First-principles data

Within r2SCAN+rVV10, the etch step (*O)3Si(OSi(CH3)3) + HF(g) + NH3(g) → (*O)3SiF + NH3(g) + Si(CH3)3(OH)(g) (HF replacing OSi(CH3)3, with NH3 as the proton's relay) on amorphous SiO2 bearing 2.1 trimethylsiloxy groups and 2.1 OH groups per nm² (at the Si that starts bonded to O at 1.59, O at 1.61, O at 1.65 and O at 1.65 Å, whose 1.59 Å bond breaks, 1.45 nm² cell) (remark: one patch of a glass that a learned potential made; one site of one small amorphous model; the saddle covers only part of the step) is found to have a zero-point correction to the activation barrier (from an intermediate) of -0.15 eV and a zero-point energy correction to the TS energy with respect to the isolated reactants of 0.13 eV.